Computed values

monoclinic tin arsenide (C2/m, no. 12) by r²SCAN+rVV10 => E_vac − E_CBM (monolayer) 3.87 eV, overall nucleus-to-nucleus thickness of the 2D sheet 5.72 Å, center-to-center distance between adjacent layers in the bulk 6.82 Å, minimum interatomic separation between neighbouring layers 3.38 Å
C10H8Hg2N6S4 (C2/c) by r²SCAN+rVV10 => E_vac − E_CBM (monolayer) 3.10 eV, overall nucleus-to-nucleus thickness of the 2D sheet 6.58 Å, center-to-center distance between adjacent layers in the bulk 6.84 Å, minimum interatomic separation between neighbouring layers 2.29 Å
triclinic C8H8BiCl3N4 (P-1, no. 2) by r²SCAN+rVV10 => E_vac − E_CBM (monolayer) 3.83 eV, overall nucleus-to-nucleus thickness of the 2D sheet 12.08 Å, center-to-center distance between adjacent layers in the bulk 8.83 Å, minimum interatomic separation between neighbouring layers 2.35 Å
monoclinic CuAsO4 (C2/m, no. 12) by r²SCAN+rVV10 => E_vac − E_CBM (monolayer) 7.39 eV, overall nucleus-to-nucleus thickness of the 2D sheet 2.27 Å, center-to-center distance between adjacent layers in the bulk 4.65 Å, minimum interatomic separation between neighbouring layers 2.91 Å
Pd2PtI6 (C2/m) by r²SCAN+rVV10 => E_vac − E_CBM (monolayer) 4.67 eV, overall nucleus-to-nucleus thickness of the 2D sheet 3.31 Å, center-to-center distance between adjacent layers in the bulk 4.50 Å, minimum interatomic separation between neighbouring layers 3.45 Å
rhombohedral nickel disulfide (R-3m, no. 166) by r²SCAN+rVV10 => E_vac − E_CBM (monolayer) 5.37 eV, overall nucleus-to-nucleus thickness of the 2D sheet 2.37 Å, strain ε of the layer when freed from the bulk -0.3 %, center-to-center distance between adjacent layers in the bulk 5.31 Å, minimum interatomic separation between neighbouring layers 3.52 Å
triclinic barium hexafluoroantimonate (P-1, no. 2) by r²SCAN+rVV10 => E_vac − E_CBM (monolayer) 5.08 eV, overall nucleus-to-nucleus thickness of the 2D sheet 7.85 Å, center-to-center distance between adjacent layers in the bulk 8.65 Å, minimum interatomic separation between neighbouring layers 2.79 Å
monoclinic RbRe2O2F9 (P2/c, no. 13) by r²SCAN+rVV10 => E_vac − E_CBM (monolayer) 4.92 eV, overall nucleus-to-nucleus thickness of the 2D sheet 7.11 Å, center-to-center distance between adjacent layers in the bulk 6.94 Å, minimum interatomic separation between neighbouring layers 2.89 Å
monoclinic C14H9Cu2N5S2 (P21, no. 4) by r²SCAN+rVV10 => E_vac − E_CBM (monolayer) 2.05 eV, overall nucleus-to-nucleus thickness of the 2D sheet 12.39 Å, center-to-center distance between adjacent layers in the bulk 8.45 Å, minimum interatomic separation between neighbouring layers 2.40 Å
BiGaAl2S6 (C2/c) by r²SCAN+rVV10 => E_vac − E_CBM (monolayer) 3.56 eV, overall nucleus-to-nucleus thickness of the 2D sheet 3.01 Å, center-to-center distance between adjacent layers in the bulk 5.81 Å, minimum interatomic separation between neighbouring layers 3.39 Å
monoclinic SbAsO3 (P21/c, no. 14) by r²SCAN+rVV10 => E_vac − E_CBM (monolayer) 1.78 eV, overall nucleus-to-nucleus thickness of the 2D sheet 4.13 Å, center-to-center distance between adjacent layers in the bulk 6.50 Å, minimum interatomic separation between neighbouring layers 3.18 Å
triclinic La(H2PO2)3·H2O (P-1, no. 2) by r²SCAN+rVV10 => E_vac − E_CBM (monolayer) 0.74 eV, overall nucleus-to-nucleus thickness of the 2D sheet 8.25 Å, center-to-center distance between adjacent layers in the bulk 6.76 Å, minimum interatomic separation between neighbouring layers 1.81 Å
monoclinic AgMoCl4 (C2/c, no. 15) by r²SCAN+U+rVV10 => E_vac − E_CBM (monolayer) 3.69 eV, overall nucleus-to-nucleus thickness of the 2D sheet 2.89 Å, center-to-center distance between adjacent layers in the bulk 5.79 Å, minimum interatomic separation between neighbouring layers 3.45 Å
VTe2 (P63/mmc) by r²SCAN+rVV10 => E_vac − E_CBM (monolayer) 4.97 eV, net magnetic moment of the monolayer 1 μB per formula unit, overall nucleus-to-nucleus thickness of the 2D sheet 3.47 Å, strain ε of the layer when freed from the bulk -1.7 %, center-to-center distance between adjacent layers in the bulk 6.62 Å, minimum interatomic separation between neighbouring layers 3.85 Å
monoclinic AgAuI2Cl2 (C2/c, no. 15) by r²SCAN+rVV10 => E_vac − E_CBM (monolayer) 5.37 eV, overall nucleus-to-nucleus thickness of the 2D sheet 3.54 Å, center-to-center distance between adjacent layers in the bulk 6.03 Å, minimum interatomic separation between neighbouring layers 3.65 Å
monoclinic AgAuBr2 (C2/m, no. 12) by r²SCAN+rVV10 => E_vac − E_CBM (monolayer) 4.00 eV, overall nucleus-to-nucleus thickness of the 2D sheet 3.98 Å, center-to-center distance between adjacent layers in the bulk 6.22 Å, minimum interatomic separation between neighbouring layers 3.65 Å
rhombohedral Ba2SeI2 (R-3m, no. 166) by r²SCAN+rVV10 => E_vac − E_CBM (monolayer) 3.78 eV, overall nucleus-to-nucleus thickness of the 2D sheet 7.59 Å, strain ε of the layer when freed from the bulk 0.0 %, center-to-center distance between adjacent layers in the bulk 10.89 Å, minimum interatomic separation between neighbouring layers 4.32 Å
orthorhombic AuAlS2 (Cmme, no. 67) by r²SCAN+rVV10 => E_vac − E_CBM (monolayer) 3.17 eV, overall nucleus-to-nucleus thickness of the 2D sheet 2.55 Å, center-to-center distance between adjacent layers in the bulk 4.24 Å, minimum interatomic separation between neighbouring layers 3.25 Å
InSnTe (R-3m) by r²SCAN+rVV10 => E_vac − E_CBM (monolayer) 4.27 eV, overall nucleus-to-nucleus thickness of the 2D sheet 9.22 Å, strain ε of the layer when freed from the bulk -0.2 %, center-to-center distance between adjacent layers in the bulk 12.54 Å, minimum interatomic separation between neighbouring layers 4.21 Å
PtSnO4 (C2/m) by r²SCAN+rVV10 => E_vac − E_CBM (monolayer) 5.19 eV, overall nucleus-to-nucleus thickness of the 2D sheet 1.97 Å, center-to-center distance between adjacent layers in the bulk 4.15 Å, minimum interatomic separation between neighbouring layers 2.88 Å
orthorhombic Mn3Sb2O4I4 (Cmce, no. 64) by r²SCAN+U+rVV10 => E_vac − E_CBM (monolayer) 3.57 eV, overall nucleus-to-nucleus thickness of the 2D sheet 4.26 Å, center-to-center distance between adjacent layers in the bulk 6.80 Å, minimum interatomic separation between neighbouring layers 3.93 Å
Sr(SH)Cl (C2/m) by r²SCAN+rVV10 => E_vac − E_CBM (monolayer) 1.35 eV, overall nucleus-to-nucleus thickness of the 2D sheet 5.40 Å, center-to-center distance between adjacent layers in the bulk 5.76 Å, minimum interatomic separation between neighbouring layers 2.30 Å
rhombohedral GaSiTe (R-3m, no. 166) by r²SCAN+rVV10 => E_vac − E_CBM (monolayer) 3.66 eV, overall nucleus-to-nucleus thickness of the 2D sheet 8.08 Å, strain ε of the layer when freed from the bulk 0.0 %, center-to-center distance between adjacent layers in the bulk 11.62 Å, minimum interatomic separation between neighbouring layers 4.22 Å
rhombohedral Sr3HgBr8 (R-3m, no. 166) by r²SCAN+rVV10 => E_vac − E_CBM (monolayer) 4.90 eV, overall nucleus-to-nucleus thickness of the 2D sheet 3.27 Å, strain ε of the layer when freed from the bulk -1.2 %, center-to-center distance between adjacent layers in the bulk 6.07 Å, minimum interatomic separation between neighbouring layers 3.81 Å